crystal & space group & system & method & remark & result \\
\hline
Zn$_2$SnO$_4$ & P4$_1$22 & Ga substitutional on Sn (Ga$_\text{Sn}$) & r²SCAN & - & Bader charge of the Ga atom (defect charge +1) 1.99 e; Bader charge of the Ga atom (defect charge 0) 1.99 e; Bader charge of the Ga atom (defect charge -1) 1.98 e \\
MgZn3Se4 & P-43m & Ga on Zn's site, an ordered alloy & r²SCAN & - & Bader charge of the Ga atom (defect charge +1) 1.13 e \\
Mg3CdTe4 & P-43m & Ga on Mg's site, an ordered alloy & r2SCAN+rVV10 & this charge state isn't settled & Bader charge of the Ga atom (defect charge +1) 0.77 e; Bader charge of the Ga atom (defect charge -1) 0.26 e \\
amorphous GaF$_3$ & - & top Ga atom (originally bonded to 5 F) carrying 1 HCOO (the surface has 1 F fewer), 1.39 nm² supercell & r2SCAN+rVV10 & one site of one small amorphous model & Bader charge of the Ga atom 2.15 e; total Bader charge of the ligands -0.61 e; outward displacement of the Ga atom 0.24 Å; length of the Ga atom's shortest bond to the surface 1.87 Å; number of the Ga atom's remaining bonds to the surface 3 \\
Zn$_4$SeS$_3$ & P$\bar{4}$3m & Ga substitutional on Zn (Ga$_\text{Zn}$), atomically ordered alloy & r²SCAN & this charge state isn't settled & Bader charge of the Ga atom (defect charge +1) 1.29 e; Bader charge of the Ga atom (defect charge -1) 0.57 e \\
GaN(0001), with three Cl for every four top Ga atoms & - & top Ga atom (originally bonded to 3 N and 2 Cl) carrying 2 OH (the surface has 2 Cl fewer), 1.05 nm² cell & r2SCAN+rVV10 & the polar slab has an unscreened field & Bader charge of the Ga atom 1.78 e; total Bader charge of the ligands -1.31 e; outward displacement of the Ga atom -0.08 Å; length of the Ga atom's shortest bond to the surface 1.94 Å; number of the Ga atom's remaining bonds to the surface 3 \\